Relaxed structures from a DFT study of interstitial H in amorphous In-Nb oxide (In:Nb = 5:1)

They can include metastable forms and reference structures, such as a clean host or a free molecule. Learned potentials proposed many of the starting structures, and made any amorphous part.

A periodic cell (HIn50Nb10O100, charge +1), relaxed in HSE06:
161
Lattice="12.9982 0 0 0 12.9982 0 0 0 12.9982" pbc="T T T"
O 5.596 12.269 0.081
In 11.296 12.476 0.249
O 10.254 1.279 0.358
O 2.288 8.955 0.424
In 0.84 7.416 0.589
O 4.297 3.875 0.74
In 8.373 4.136 0.738
O 8.092 12.283 0.847
Nb 3.764 12.674 0.771
Nb 6.832 0.544 1.087
In 5.525 5.781 1.112
O 6.521 7.683 1.164
O 1.638 5.624 1.348
In 11.075 8.984 1.34
O 2.216 0.442 1.35
In 1.103 2.136 1.35
In 5.266 9.423 1.412
O 10.53 10.957 1.378
O 11.935 6.955 1.548
In 12.018 4.902 1.638
O 4.886 1.068 1.652
O 7.535 2.425 1.706
O 9.018 8.572 1.65
O 12.425 0.525 1.82
O 3.83 11.069 1.794
O 0.785 10.873 1.884
In 10.878 2.02 2.147
In 8.575 10.714 2.084
O 10.052 4.117 2.187
O 12.62 3.125 2.324
O 7.332 5.335 2.271
In 4.29 2.894 2.557
In 2.306 9.63 2.564
O 1.239 7.822 2.799
O 6.626 10.256 2.808
O 4.021 8.282 2.884
O 2.329 2.755 3.043
O 4.503 5.274 2.951
In 8.126 7.268 2.969
O 7.018 0.31 3.058
In 2.651 6.27 3.071
In 0.18 12.262 3.288
O 11.293 9.044 3.431
In 12.361 7.362 3.668
O 9.825 1.862 3.898
In 7.707 2.142 3.852
O 12.09 5.304 4.043
O 5.642 2.843 4.139
In 6.265 5.043 4.147
O 8.867 11.417 4.093
In 10.076 4.511 4.349
O 9.639 6.593 4.323
O 6.593 7.157 4.325
In 6.673 11.799 4.422
O 2.434 10.336 4.504
O 11.579 11.975 4.55
O 1.828 12.978 4.491
In 5.044 8.402 4.689
In 1.636 2.123 4.846
In 10.565 10.206 4.928
In 9.842 0.085 5.028
O 12.582 1.512 5.029
O 8.063 4.024 4.959
O 2.206 5.506 4.95
O 4.814 12.885 5.052
O 4.931 10.373 5.287
Nb 3.151 11.797 5.312
O 0.326 7.507 5.487
O 7.866 0.867 5.702
O 8.646 9.037 5.659
In 5.053 1.773 5.888
In 0.177 5.356 5.891
O 5.5 4.999 6.066
H 5.477 10.568 6.078
O 3.082 2.146 6.322
In 9.883 7.393 6.284
O 0.69 3.446 6.366
O 10.971 3.725 6.369
In 3.6 5.706 6.402
O 4.228 7.689 6.496
O 6.955 11.189 6.497
Nb 11.945 2.069 6.621
O 11.543 9.148 6.58
O 9.853 10.996 6.802
O 10.389 1.02 6.893
In 7.252 4.474 7.024
O 2.888 11.642 7.047
O 11.541 6.296 7.077
Nb 8.094 9.97 7.21
O 8.627 6.025 7.306
Nb 0.231 8.052 7.29
O 6.18 2.534 7.431
O 1.565 9.235 7.537
In 8.385 1.488 7.625
O 1.189 6.495 7.857
O 6.777 8.705 8.031
O 0.04 1.567 8.056
In 1.853 2.804 8.055
O 3.293 4.586 8.074
O 9.447 8.488 8.127
In 10.392 4.877 8.185
O 8.71 3.467 8.263
In 4.747 8.409 8.35
Nb 10.865 10.15 8.335
O 11.978 11.539 8.683
O 12.208 8.662 8.829
In 4.833 3.483 8.947
In 2.242 10.57 8.916
O 8.859 10.79 8.9
In 8.027 7.198 9.038
O 6.378 5.15 9.092
O 3.39 1.915 9.231
O 8.433 1.012 9.641
O 1.13 3.991 9.622
In 2.167 5.746 9.592
O 4.107 9.907 9.558
O 1.805 12.368 9.634
O 3.89 7.122 9.782
In 12.8 0 10.009
O 11.33 4.393 9.986
O 9.166 5.697 9.973
O 4.751 12.745 10.109
In 7.833 3.981 10.207
O 6.176 2.635 10.264
O 10.621 9.897 10.327
In 6.613 0.542 10.499
Nb 2.955 0.684 10.614
O 11.617 1.566 10.665
O 6.966 7.429 10.829
O 1.46 9.513 10.762
O 7.115 11.466 10.761
O 1.282 1.387 10.94
O 4.025 4.377 10.885
In 5.41 6.026 10.936
In 12.393 8.838 10.869
Nb 8.936 10.865 10.884
In 12.911 3.171 11.068
In 5.073 10.998 11.189
O 11.424 7.029 11.276
In 9.699 1.519 11.36
Nb 10.563 5.469 11.454
O 9.824 12.326 11.525
O 1.684 6.579 11.558
In 3.183 8.263 11.598
O 9.126 3.51 11.751
O 12.726 11.899 11.882
O 2.992 11.888 12.121
O 3.842 1.347 12.16
In 5.282 2.939 12.177
O 8.661 9.585 12.151
O 4.878 9.356 12.35
O 6.957 1.493 12.389
O 6.586 4.724 12.402
O 11.697 4.457 12.584
In 2.677 4.879 12.63
O 1.252 3.369 12.711
O 4.203 6.53 12.659
In 7.975 7.723 12.666
In 1.207 10.715 12.71
O 9.203 6.02 12.808
O 12.591 9.061 12.915

A periodic cell (HIn50Nb10O100, charge +1), relaxed in r2SCAN:
161
Lattice="12.9982 0 0 0 12.9982 0 0 0 12.9982" pbc="T T T"
O 5.622 12.249 0.101
In 11.326 12.483 0.235
O 10.283 1.296 0.374
O 2.31 8.956 0.409
In 0.839 7.406 0.551
O 4.298 3.892 0.721
In 8.407 4.122 0.779
Nb 3.766 12.666 0.773
O 8.147 12.323 0.884
Nb 6.836 0.543 1.121
In 5.53 5.766 1.108
O 6.522 7.651 1.179
O 2.183 0.395 1.322
In 1.085 2.102 1.345
O 1.601 5.587 1.35
In 11.09 8.953 1.285
O 10.568 10.939 1.344
In 5.234 9.379 1.387
O 11.922 6.934 1.509
O 9.038 8.525 1.601
O 4.857 1.082 1.654
In 12.102 4.874 1.664
O 12.439 0.503 1.834
O 7.554 2.391 1.758
O 3.822 11.05 1.813
O 0.778 10.869 1.866
In 8.614 10.672 2.016
In 10.883 1.99 2.197
O 10.081 4.094 2.202
O 7.338 5.313 2.287
O 12.643 3.086 2.399
In 4.279 2.926 2.547
In 2.28 9.606 2.564
O 6.695 10.108 2.743
O 1.203 7.805 2.761
O 3.981 8.239 2.866
O 2.322 2.746 3.023
O 4.5 5.243 2.955
In 8.109 7.281 2.968
O 6.907 0.254 3.119
In 2.655 6.287 3.057
In 0.213 12.24 3.316
O 11.274 9.038 3.382
In 12.322 7.346 3.646
In 7.709 2.071 3.917
O 9.838 1.834 3.959
O 12.102 5.283 4.029
O 8.864 11.395 4.041
O 5.658 2.834 4.113
In 6.27 5.039 4.16
O 9.655 6.594 4.304
In 10.076 4.487 4.361
O 6.582 7.155 4.354
In 6.655 11.614 4.355
O 1.981 12.954 4.432
In 5.096 8.52 4.639
O 2.085 10.24 4.566
O 11.594 11.952 4.561
In 1.636 2.091 4.824
O 4.791 10.549 4.781
O 2.208 5.497 4.934
In 10.542 10.185 4.877
O 12.615 1.428 5.038
O 8.053 4.013 4.991
In 9.839 0.027 5.106
Nb 3.119 11.565 5.273
O 0.329 7.52 5.45
O 4.933 12.976 5.523
O 8.6 9.042 5.626
O 7.919 0.866 5.762
In 5.021 2.059 5.946
In 0.195 5.353 5.877
O 5.442 4.876 6.074
O 3.044 2.24 6.325
In 9.874 7.408 6.266
H 5.331 12.542 6.301
O 0.663 3.432 6.361
O 10.956 3.712 6.363
In 3.591 5.772 6.397
O 4.26 7.758 6.436
O 11.528 9.149 6.541
O 6.882 11.186 6.453
Nb 11.961 2.056 6.626
O 9.831 11.04 6.739
O 10.427 0.996 6.965
O 2.927 11.47 7.035
In 7.268 4.495 7.053
O 11.546 6.307 7.065
Nb 8.04 9.996 7.184
O 8.629 6.046 7.306
Nb 0.225 8.037 7.265
O 6.236 2.576 7.509
O 1.63 9.145 7.573
In 8.422 1.518 7.668
O 1.194 6.439 7.786
O 6.762 8.719 8.046
O 0.055 1.564 8.091
In 1.848 2.846 8.06
O 3.298 4.625 8.071
O 9.441 8.51 8.104
In 10.409 4.892 8.198
O 8.739 3.497 8.322
In 4.715 8.468 8.317
Nb 10.843 10.171 8.288
O 11.994 11.549 8.645
O 12.202 8.675 8.801
In 2.208 10.555 8.936
O 8.841 10.832 8.864
In 4.838 3.544 8.981
In 8.021 7.223 9.044
O 6.392 5.212 9.101
O 3.41 1.948 9.214
O 1.132 4.011 9.641
In 2.16 5.773 9.578
O 4.077 9.896 9.618
O 1.815 12.398 9.579
O 8.457 0.995 9.669
O 3.882 7.136 9.751
In 12.798 0.036 9.961
O 11.354 4.419 10.004
O 9.184 5.74 9.993
O 4.759 12.754 10.071
O 6.196 2.661 10.274
In 7.837 4.041 10.267
O 10.601 9.91 10.297
In 6.613 0.562 10.494
Nb 2.965 0.697 10.588
O 11.599 1.579 10.66
O 1.45 9.529 10.748
O 6.973 7.473 10.849
In 12.384 8.88 10.846
O 7.106 11.482 10.756
O 1.28 1.401 10.932
O 4.028 4.401 10.884
In 5.408 6.074 10.944
Nb 8.933 10.887 10.876
In 12.9 3.176 11.081
In 5.07 11.014 11.198
O 11.428 7.078 11.311
In 9.685 1.531 11.387
Nb 10.581 5.493 11.491
O 1.671 6.594 11.548
O 9.835 12.341 11.537
In 3.188 8.295 11.563
O 9.155 3.532 11.789
O 12.738 11.902 11.835
O 3.023 11.868 12.092
O 3.856 1.342 12.159
In 5.296 2.938 12.181
O 8.663 9.628 12.186
O 4.915 9.333 12.327
O 6.972 1.499 12.405
O 6.61 4.729 12.381
O 11.732 4.458 12.604
In 2.667 4.88 12.617
O 1.256 3.353 12.719
O 4.187 6.547 12.669
In 7.994 7.737 12.681
In 1.215 10.729 12.709
O 9.211 6.019 12.841
O 12.623 9.085 12.892

A periodic cell (HIn50Nb10O100, charge +1), relaxed in HSE06:
161
Lattice="12.9982 0 0 0 12.9982 0 0 0 12.9982" pbc="T T T"
O 5.608 12.261 0.121
In 11.34 12.477 0.249
O 10.318 1.288 0.36
O 2.3 8.954 0.403
In 0.858 7.396 0.563
O 4.295 3.881 0.726
In 8.368 4.114 0.765
Nb 3.753 12.672 0.762
O 8.127 12.357 0.933
Nb 6.807 0.553 1.142
In 5.531 5.769 1.103
O 6.524 7.659 1.153
O 2.197 0.437 1.302
In 1.095 2.14 1.346
O 1.7 5.635 1.333
In 11.099 8.948 1.311
O 10.566 10.925 1.322
In 5.247 9.393 1.381
O 11.951 6.931 1.524
In 11.97 4.885 1.647
O 9.047 8.525 1.6
O 4.842 1.081 1.659
O 7.528 2.387 1.766
O 3.813 11.064 1.792
O 12.444 0.506 1.854
O 0.79 10.878 1.867
In 8.627 10.684 2.009
In 10.884 1.979 2.19
O 10.033 4.082 2.214
O 12.611 3.12 2.327
O 7.336 5.33 2.28
In 2.291 9.618 2.55
In 4.277 2.925 2.55
O 6.712 10.13 2.704
O 1.228 7.816 2.766
O 4.517 5.246 2.945
O 3.992 8.262 2.859
O 2.322 2.737 3.04
In 8.088 7.298 2.955
O 6.874 0.255 3.147
In 2.688 6.304 3.055
In 0.216 12.24 3.316
O 11.266 9.014 3.406
In 12.375 7.361 3.648
O 9.812 1.778 3.912
In 7.697 2.064 3.922
O 12.064 5.314 4.036
O 8.879 11.379 4.044
O 5.638 2.837 4.131
In 6.279 5.054 4.148
O 9.583 6.593 4.326
O 6.55 7.184 4.312
In 6.675 11.586 4.34
In 10.047 4.525 4.366
O 1.981 12.928 4.447
O 2.139 10.226 4.556
O 11.597 11.943 4.556
In 5.062 8.52 4.655
In 1.654 2.062 4.833
O 4.815 10.552 4.777
O 2.228 5.559 4.942
In 10.558 10.182 4.902
O 12.635 1.45 5.027
O 8.047 4.003 4.977
In 9.844 0.024 5.088
Nb 3.136 11.553 5.275
O 0.309 7.515 5.478
O 4.919 12.962 5.559
O 8.609 9.04 5.651
O 7.945 0.882 5.782
In 0.193 5.368 5.862
In 5.016 2.031 5.95
O 5.479 4.955 6.059
O 3.045 2.253 6.324
O 0.667 3.459 6.347
In 9.857 7.4 6.276
H 5.347 12.517 6.308
O 10.954 3.703 6.354
In 3.619 5.781 6.395
O 6.912 11.168 6.441
O 4.258 7.773 6.464
Nb 11.978 2.072 6.604
O 11.517 9.15 6.567
O 9.832 11.017 6.767
O 10.46 0.998 6.932
In 7.26 4.488 7.046
O 2.936 11.434 7.017
O 11.523 6.297 7.057
Nb 8.053 9.989 7.19
O 8.621 6.035 7.316
Nb 0.191 8.039 7.287
O 6.197 2.613 7.498
O 1.537 9.192 7.578
In 8.478 1.506 7.67
O 1.157 6.477 7.837
In 1.847 2.866 8.05
O 0.062 1.591 8.053
O 3.307 4.644 8.068
O 9.434 8.505 8.114
O 6.78 8.721 8.057
In 10.408 4.881 8.188
O 8.738 3.487 8.293
In 4.75 8.466 8.34
Nb 10.835 10.16 8.315
O 11.967 11.535 8.676
O 12.166 8.66 8.82
In 2.215 10.546 8.943
O 8.844 10.815 8.881
In 4.832 3.538 8.989
In 8.035 7.213 9.048
O 6.396 5.183 9.114
O 3.397 1.949 9.211
O 1.148 4.019 9.637
In 2.163 5.787 9.574
O 4.085 9.905 9.602
O 1.824 12.387 9.582
O 8.456 1.029 9.678
O 3.903 7.141 9.759
In 12.816 0.009 9.982
O 11.341 4.399 9.992
O 9.178 5.709 9.983
O 4.767 12.764 10.087
In 7.845 3.998 10.232
O 6.19 2.654 10.281
O 10.594 9.903 10.315
In 6.623 0.568 10.519
Nb 2.97 0.702 10.58
O 11.632 1.57 10.647
O 6.993 7.443 10.846
O 1.441 9.515 10.752
O 7.111 11.495 10.765
O 1.295 1.391 10.918
O 4.045 4.395 10.89
In 5.425 6.057 10.941
In 12.372 8.853 10.857
Nb 8.93 10.883 10.879
In 12.919 3.177 11.066
In 5.071 11.023 11.194
O 11.418 7.041 11.287
In 9.729 1.524 11.378
Nb 10.567 5.475 11.465
O 1.696 6.59 11.54
O 9.821 12.329 11.543
In 3.196 8.278 11.575
O 9.129 3.503 11.779
O 12.745 11.901 11.858
O 3.85 1.341 12.138
O 3.011 11.877 12.1
In 5.289 2.938 12.184
O 8.633 9.623 12.162
O 4.891 9.359 12.33
O 6.925 1.493 12.431
O 6.602 4.719 12.415
O 11.706 4.457 12.584
In 2.686 4.881 12.61
O 4.217 6.544 12.648
O 1.26 3.369 12.706
In 8.003 7.728 12.675
In 1.216 10.711 12.7
O 9.213 6.006 12.82
O 12.613 9.05 12.898

A periodic cell (HIn50Nb10O100, charge +1), relaxed in r2SCAN:
161
Lattice="12.9982 0 0 0 12.9982 0 0 0 12.9982" pbc="T T T"
O 5.603 12.249 0.067
In 11.305 12.474 0.224
O 10.229 1.27 0.386
O 2.303 8.937 0.434
In 0.826 7.395 0.579
O 4.312 3.864 0.731
In 8.411 4.127 0.773
O 8.112 12.253 0.795
Nb 3.778 12.643 0.798
Nb 6.857 0.522 1.095
In 5.541 5.755 1.121
O 6.527 7.647 1.182
O 2.197 0.393 1.331
In 11.078 8.972 1.312
In 1.102 2.097 1.357
O 1.589 5.571 1.365
In 5.25 9.371 1.412
O 10.549 10.958 1.38
O 11.908 6.928 1.525
O 9.028 8.546 1.632
O 4.891 1.044 1.669
O 7.538 2.414 1.725
In 12.121 4.868 1.664
O 12.435 0.501 1.805
O 3.825 11.039 1.839
O 0.779 10.844 1.884
In 8.583 10.7 2.065
In 10.885 1.994 2.179
O 10.093 4.096 2.195
O 7.35 5.313 2.298
O 12.651 3.076 2.398
In 4.313 2.894 2.562
In 2.286 9.58 2.583
O 1.199 7.787 2.789
O 6.654 10.171 2.768
O 3.989 8.223 2.878
O 2.347 2.745 3.035
O 4.501 5.236 2.954
In 8.136 7.271 2.988
O 7.044 0.261 3.06
In 2.655 6.268 3.076
In 0.173 12.232 3.295
O 11.321 9.062 3.399
In 12.296 7.326 3.663
In 7.712 2.123 3.874
O 9.843 1.863 3.953
O 12.129 5.259 4.039
O 5.665 2.856 4.15
O 8.84 11.391 4.081
In 6.258 5.053 4.176
O 9.718 6.602 4.305
O 6.597 7.168 4.349
In 10.098 4.479 4.357
In 6.574 11.714 4.409
O 1.93 12.947 4.385
O 2.26 10.334 4.54
O 11.569 11.966 4.553
In 5.1 8.515 4.661
In 1.673 2.093 4.842
In 10.535 10.188 4.889
O 4.827 10.512 4.918
O 12.636 1.431 5.04
O 8.072 4.034 4.982
O 2.224 5.477 4.958
O 4.772 12.974 4.959
In 9.799 0.039 5.065
Nb 3.231 11.731 5.192
O 0.349 7.51 5.454
O 8.645 9.021 5.635
O 7.843 0.882 5.721
In 5.069 1.798 5.894
In 0.212 5.341 5.891
O 5.48 5 6.102
In 9.92 7.399 6.288
O 3.066 2.002 6.39
O 0.713 3.413 6.358
O 10.992 3.707 6.367
In 3.593 5.796 6.431
O 4.24 7.779 6.465
O 11.557 9.138 6.547
O 6.96 11.208 6.468
Nb 11.956 2.033 6.62
O 9.865 11.025 6.763
O 10.391 0.997 6.917
In 7.268 4.49 7.038
O 11.594 6.287 7.086
O 2.946 11.769 7.11
Nb 8.065 9.991 7.184
O 8.661 6.03 7.308
Nb 0.284 8.077 7.252
O 6.197 2.539 7.45
O 1.63 9.298 7.467
H 3.033 12.633 7.544
In 8.38 1.497 7.641
O 1.29 6.52 7.81
O 0.041 1.546 8.091
In 1.856 2.809 8.066
O 3.291 4.574 8.054
O 9.489 8.489 8.128
O 6.791 8.707 8.05
In 10.415 4.873 8.194
O 8.726 3.474 8.293
In 4.75 8.46 8.338
Nb 10.87 10.156 8.296
O 12.022 11.538 8.654
O 12.272 8.681 8.808
In 4.844 3.5 8.942
O 8.863 10.813 8.876
In 8.05 7.216 9.047
In 2.15 10.485 9.037
O 6.391 5.173 9.094
O 3.406 1.911 9.237
O 8.448 0.983 9.648
O 1.121 3.996 9.628
In 2.193 5.736 9.598
O 4.072 9.902 9.603
O 1.834 12.385 9.552
O 3.899 7.128 9.768
In 12.799 0.018 9.975
O 11.346 4.382 10.002
O 9.186 5.711 9.99
O 4.749 12.735 10.078
In 7.84 4.009 10.242
O 6.189 2.633 10.258
O 10.625 9.898 10.3
In 6.614 0.532 10.487
Nb 2.968 0.68 10.634
O 11.601 1.556 10.693
O 6.979 7.454 10.844
O 1.446 9.479 10.795
O 7.107 11.45 10.754
O 1.272 1.369 10.942
O 4.02 4.387 10.87
In 5.422 6.043 10.937
In 12.369 8.841 10.867
Nb 8.939 10.866 10.873
In 12.903 3.16 11.084
In 5.067 10.993 11.205
O 11.434 7.037 11.303
In 9.671 1.516 11.384
Nb 10.577 5.458 11.489
O 9.846 12.329 11.516
O 1.68 6.568 11.568
In 3.201 8.244 11.611
O 9.154 3.523 11.776
O 12.74 11.879 11.844
O 3.01 11.861 12.106
O 3.859 1.349 12.175
In 5.313 2.932 12.175
O 8.702 9.585 12.166
O 4.907 9.322 12.347
O 6.999 1.487 12.382
O 6.611 4.721 12.379
O 11.73 4.43 12.607
In 2.677 4.86 12.638
O 1.266 3.337 12.718
O 4.199 6.518 12.676
In 7.993 7.724 12.686
In 1.206 10.712 12.741
O 9.215 6.009 12.842
O 12.608 9.071 12.91

A periodic cell (HIn50Nb10O100, charge +1), relaxed in HSE06:
161
Lattice="12.9982 0 0 0 12.9982 0 0 0 12.9982" pbc="T T T"
O 5.594 12.256 0.089
In 11.315 12.464 0.243
O 10.282 1.27 0.361
O 2.294 8.938 0.43
In 0.847 7.39 0.594
O 4.306 3.857 0.731
In 8.375 4.116 0.755
O 8.104 12.295 0.849
Nb 3.764 12.655 0.779
Nb 6.83 0.532 1.115
In 5.543 5.761 1.113
O 6.527 7.656 1.157
O 2.21 0.435 1.31
In 11.081 8.964 1.341
In 1.107 2.133 1.355
O 1.686 5.62 1.35
In 5.266 9.391 1.409
O 10.543 10.941 1.363
O 11.94 6.928 1.544
In 11.994 4.88 1.644
O 9.033 8.545 1.631
O 4.873 1.05 1.664
O 7.534 2.399 1.73
O 12.438 0.503 1.83
O 3.814 11.058 1.81
O 0.791 10.855 1.89
In 8.592 10.712 2.07
In 10.886 1.986 2.169
O 10.048 4.085 2.204
O 12.62 3.111 2.327
O 7.347 5.328 2.285
In 4.304 2.894 2.557
In 2.302 9.6 2.574
O 6.667 10.194 2.743
O 1.229 7.805 2.799
O 4.519 5.244 2.942
O 4.001 8.252 2.874
O 2.343 2.742 3.046
In 8.117 7.283 2.978
O 7 0.265 3.087
In 2.689 6.288 3.073
In 0.184 12.238 3.302
O 11.296 9.027 3.428
In 12.36 7.346 3.668
O 9.825 1.815 3.909
In 7.706 2.108 3.879
O 12.091 5.294 4.045
O 5.652 2.857 4.144
O 8.859 11.383 4.086
In 6.27 5.061 4.156
O 9.638 6.59 4.328
O 6.565 7.188 4.31
In 10.069 4.511 4.36
In 6.582 11.704 4.413
O 1.942 12.935 4.399
O 2.299 10.339 4.53
O 11.58 11.953 4.551
In 5.077 8.52 4.675
In 1.681 2.081 4.845
In 10.552 10.185 4.918
O 4.841 10.519 4.906
In 9.814 0.038 5.045
O 12.654 1.45 5.028
O 8.064 4.017 4.967
O 2.241 5.538 4.964
O 4.768 12.972 5.009
Nb 3.244 11.73 5.196
O 0.337 7.508 5.488
O 7.883 0.887 5.739
O 8.657 9.017 5.66
In 5.055 1.814 5.889
In 0.203 5.357 5.876
O 5.51 5.03 6.077
O 0.711 3.443 6.342
In 9.901 7.387 6.294
O 3.064 2.054 6.378
O 10.986 3.696 6.357
In 3.63 5.791 6.419
O 4.253 7.779 6.487
O 6.988 11.177 6.46
Nb 11.973 2.047 6.598
O 11.554 9.141 6.578
O 9.867 10.998 6.796
O 10.428 0.996 6.89
In 7.262 4.475 7.028
O 11.568 6.277 7.074
O 2.948 11.751 7.095
Nb 8.079 9.977 7.194
O 8.65 6.016 7.316
Nb 0.258 8.082 7.279
O 6.167 2.562 7.437
O 1.571 9.315 7.493
In 8.433 1.481 7.64
H 3.037 12.597 7.555
O 1.238 6.555 7.874
O 0.052 1.574 8.05
In 1.854 2.836 8.053
O 3.303 4.601 8.054
O 9.483 8.48 8.137
O 6.804 8.703 8.062
In 10.414 4.86 8.181
O 8.727 3.46 8.263
Nb 10.863 10.143 8.325
In 4.775 8.458 8.356
O 11.991 11.525 8.691
O 12.246 8.674 8.832
In 4.837 3.49 8.948
O 8.863 10.792 8.895
In 8.061 7.202 9.049
O 6.393 5.139 9.099
In 2.15 10.462 9.065
O 3.391 1.908 9.225
O 1.141 4.004 9.627
In 2.196 5.753 9.597
O 4.081 9.909 9.59
O 1.842 12.368 9.552
O 8.446 1.015 9.656
O 3.918 7.133 9.777
O 11.337 4.368 9.988
O 9.178 5.678 9.977
In 12.816 12.988 9.997
O 4.757 12.742 10.093
In 7.847 3.962 10.204
O 6.182 2.625 10.263
O 10.615 9.886 10.321
In 6.622 0.539 10.51
Nb 2.973 0.682 10.62
O 11.633 1.552 10.662
O 6.997 7.417 10.84
O 1.432 9.465 10.809
O 7.113 11.466 10.763
O 1.287 1.358 10.928
O 4.036 4.379 10.873
In 5.437 6.022 10.929
In 12.352 8.815 10.884
Nb 8.935 10.862 10.878
In 12.921 3.162 11.066
In 5.071 11.002 11.202
O 11.417 7.004 11.283
In 9.719 1.508 11.368
Nb 10.56 5.44 11.461
O 9.834 12.316 11.525
O 1.705 6.564 11.563
In 3.214 8.226 11.631
O 9.13 3.493 11.76
O 12.746 11.881 11.872
O 3.853 1.345 12.15
O 8.661 9.582 12.143
O 2.997 11.872 12.109
In 5.302 2.933 12.176
O 6.943 1.482 12.408
O 6.601 4.709 12.411
O 4.885 9.349 12.354
O 11.703 4.43 12.586
In 2.692 4.863 12.631
O 1.265 3.353 12.705
O 4.228 6.514 12.654
In 7.998 7.713 12.679
In 1.205 10.697 12.741
O 9.213 5.993 12.818
O 12.596 9.04 12.923

A periodic cell (HIn50Nb10O100, charge -1), relaxed in r2SCAN:
161
Lattice="12.9982 0 0 0 12.9982 0 0 0 12.9982" pbc="T T T"
O 5.585 12.199 0.045
In 11.451 12.45 0.333
O 2.323 8.931 0.379
In 0.835 7.404 0.544
O 10.28 1.176 0.64
O 4.268 3.892 0.715
O 8.118 12.26 0.662
Nb 3.735 12.673 0.718
In 8.379 4.18 0.82
Nb 6.813 0.484 0.989
In 5.527 5.79 1.104
O 6.501 7.69 1.166
O 2.159 0.387 1.282
In 1.119 2.12 1.347
O 1.625 5.61 1.335
In 11.076 8.967 1.273
In 5.216 9.413 1.357
O 10.546 10.942 1.351
O 11.912 6.933 1.5
O 4.84 1.056 1.597
O 9.019 8.582 1.621
O 7.455 2.449 1.676
In 12.036 4.871 1.665
O 3.785 11.051 1.748
O 0.731 10.848 1.755
O 12.522 0.484 1.944
In 8.563 10.745 1.998
O 10.08 4.048 2.256
O 7.359 5.377 2.309
In 10.996 1.934 2.401
O 12.689 3.121 2.402
In 4.322 2.899 2.526
In 2.264 9.633 2.538
O 6.63 10.2 2.72
O 1.202 7.82 2.751
O 3.958 8.251 2.84
O 6.988 0.216 2.912
O 4.518 5.271 2.943
O 2.352 2.8 2.985
In 2.673 6.31 3.037
In 8.114 7.345 2.986
O 11.326 9.05 3.357
In 0.305 12.113 3.381
In 12.33 7.343 3.629
In 7.645 2.095 3.753
O 9.731 1.75 3.994
O 12.102 5.293 4.031
O 8.862 11.328 4.017
O 5.637 2.869 4.131
In 6.275 5.078 4.165
O 9.668 6.624 4.304
O 6.571 7.216 4.322
In 6.479 11.737 4.343
In 10.051 4.532 4.377
O 1.929 10.557 4.372
O 1.884 0.109 4.457
In 5.074 8.544 4.628
O 11.607 11.911 4.56
In 1.586 2.188 4.777
O 4.663 10.519 4.752
O 12.522 1.547 4.943
O 8.046 3.974 4.927
O 2.216 5.514 4.917
In 10.525 10.146 4.856
O 4.715 0.007 4.98
In 9.805 12.932 5.062
Nb 3.151 11.757 5.231
O 7.606 0.518 5.355
O 0.333 7.535 5.438
O 8.64 8.98 5.622
In 4.934 1.831 5.877
In 0.209 5.391 5.879
O 5.559 5.118 6.096
H 7.404 0.485 6.313
O 2.99 2.267 6.3
O 0.626 3.46 6.339
O 10.905 3.726 6.318
In 9.901 7.379 6.303
In 3.633 5.784 6.355
O 4.186 7.808 6.415
O 6.853 11.021 6.362
O 11.515 9.141 6.537
Nb 11.89 2.077 6.568
O 9.803 11.013 6.73
O 10.41 0.935 6.843
In 7.307 4.352 7.007
O 2.924 11.624 6.994
O 11.571 6.278 7.085
Nb 0.247 8.086 7.248
Nb 8.039 9.94 7.167
O 8.661 5.963 7.277
O 6.04 2.641 7.381
O 1.6 9.266 7.48
O 1.215 6.528 7.818
In 8.526 1.207 8.041
In 1.811 2.838 8.027
O 3.269 4.658 8.023
O 6.781 8.641 8.031
O 12.964 1.605 8.066
O 9.439 8.462 8.132
O 8.775 3.393 8.236
In 10.402 4.845 8.203
In 4.74 8.453 8.291
Nb 10.822 10.165 8.294
O 11.921 11.587 8.659
O 12.219 8.702 8.784
In 4.819 3.57 8.894
In 2.267 10.609 8.867
O 8.857 10.806 8.877
In 7.992 7.101 9.021
O 6.468 5.169 9.123
O 3.389 1.958 9.168
O 4.124 9.937 9.54
O 1.112 4.042 9.587
In 2.202 5.773 9.57
O 1.777 12.406 9.561
O 3.924 7.142 9.744
In 12.774 0.047 9.989
O 11.331 4.36 10.023
O 9.165 5.64 10.002
O 4.768 12.778 10.047
O 8.543 1.528 10.142
O 6.1 2.679 10.238
In 7.942 3.784 10.211
O 10.614 9.888 10.306
In 6.658 0.614 10.368
Nb 2.971 0.704 10.54
O 1.481 9.517 10.695
O 7.166 11.562 10.722
O 3.985 4.431 10.841
O 6.988 7.478 10.839
In 12.409 8.835 10.821
O 1.295 1.438 10.857
O 11.663 1.572 10.857
In 5.47 6.023 10.927
Nb 8.984 10.908 10.904
In 12.936 3.213 11.07
In 5.12 11.036 11.145
O 11.405 7.052 11.237
Nb 10.542 5.48 11.499
O 1.666 6.599 11.527
In 3.218 8.278 11.542
O 9.938 12.339 11.523
In 9.808 1.595 11.72
O 12.774 11.908 11.846
O 9.192 3.623 11.928
O 3.019 11.868 12.032
O 3.811 1.349 12.133
In 5.258 2.956 12.159
O 8.661 9.652 12.205
O 4.925 9.358 12.28
O 6.866 1.524 12.364
O 6.574 4.751 12.44
O 11.755 4.484 12.601
In 2.676 4.902 12.606
O 4.204 6.554 12.636
In 1.251 10.697 12.649
O 1.283 3.356 12.708
In 7.976 7.767 12.676
O 9.235 6.096 12.877
O 12.609 9.054 12.861
